First-principles data

We ran PBEsol ΔSCF on r2SCAN+rVV10 geometries on a surface Al atom (bonded to 5 O, and to N of the adsorbate; 0.2 Å below the adsorbate-free surface's top heavy atom) beside intact adsorbed pyridine on bare α-Al2O3(1-102) (coverage 0.82 per nm²) (remark: its calibration, in a metal, may not carry over) and found that its binding energy E_b of the aluminum 2p3/2 level with respect to the vacuum level of the surface without adsorbates (calibrated to one measured line) is 78.86 eV.
We ran HSE06 ΔSCF on r2SCAN+rVV10 geometries on a surface Al atom (bonded to 3 N, and to O of the adsorbate; 1.8 Å below the adsorbate-free surface's top heavy atom; Al-N 1.86 to 1.88 Å, Al-adsorbate O 1.93 Å) beside intact adsorbed acetylacetone (enol) on F-covered AlN(0001) (3 F per 4 topmost Al) (coverage = 1.00/nm2) (remark: its lab check passed, but had no case like this; the slab has an unscreened polarization field; the slab's own field lowers the top's lines by roughly 0.55 eV against the substrate's; its calibration, in a metal, may not carry over; a bond of the surface opens) and found that its binding energy E_b of the aluminum 2p3/2 level with respect to the vacuum level of the surface without adsorbates (calibrated to one measured line) is 80.54 eV.
We ran r2SCAN ΔSCF on r2SCAN+rVV10 geometries on a surface Al atom (bonded to 7 Al, and to Cl of the adsorbate; 0.3 Å above the adsorbate-free surface's top heavy atom; one of 2 alike) beside intact adsorbed Si2Cl6 on pristine Al(111) (coverage = 0.91/nm2) (remark: its lab check passed, but had no case like this; partly dissociated, with a bond stretched by over 18%; at best metastable, as a reacted form is lower) and found that its BE(Al 2p3/2) relative to the Fermi edge with single-line experimental calibration is 73.08 eV, its Al 2p3/2 BE shift from the substrate signal is 0.43 eV, its initial-state contribution to the Al 2p3/2 core-level shift relative to the substrate peak is 0.42 eV and its relaxation contribution to the Al 2p3/2 chemical shift with respect to the substrate peak is 0.01 eV.